Computed values

Q: What does r2SCAN+rVV10 give for the reaction BuNH2 → C4H10N* + H* (by N-H scission, opening one of the surface's Si-O bonds; BuNH2 = butylamine) on amorphous SiO₂ surface with an OH density of 4.1 nm⁻² (slab cell with a surface area of 1.45 nm²) (remark: one patch of a glass that a learned potential made; the slab has a lower form)?
A: The qB(reacting Si, TS) from Bader charge analysis is 3.32 e, the qB(reacting O, TS) from Bader charge analysis is -1.54 e, the qB(reacting N, TS) from Bader charge analysis is -1.50 e and the qB(reacting H, TS) from Bader charge analysis is 0.54 e.

Task: estimate the r2SCAN+rVV10 result for the etch step (*N)SiF3 + H2(g) → *NH + SiHF3(g) (H2 breaking the last Si-N back bond; once the site has reacted with 2 HF; the site also has a dative bond) on NH₂/NH-terminated β-Si₃N₄(0001) (6.0 NH₂/nm², 6.0 NH/nm²) (1.50 nm² slab model) (remark: the reference surface relaxed to a lower form; charges from the smooth valence density).
Answer: Bader charge QB (reacting Si, TS) 3.22 e and Bader charge QB (reacting N, TS) -2.14 e

Q: What does r2SCAN+rVV10 give for the reaction C2H2(g) → C2H2* (addition to dangling bonds; one C atom bonds to the bare site) at a bare Si atom at a step's edge on stepped (0001̄) surface of 4H-SiC (bilayer step height), all other surface sites capped by H (H on an adjacent Si, 2.62 nm² surface cell)?
A: The net charge of the reacting Si atom from Bader analysis of the transition state is 2.22 e and the net charge of the reacting C atom from Bader analysis of the transition state is -0.19 e.